According to HSE03, CuPt-ordered In2PAs (R3m) (+3% biaxial strain in the (0001) plane, other dimensions held) (remark: doubtful: the gap is so narrow that the bands may be crossed or inverted) has a computed VBM–CBM gap of 0.13 eV. According to PBEsol, Co2Cu3Al2 (R3m, no. 160) has a computed VBM–CBM gap of 0.00 eV.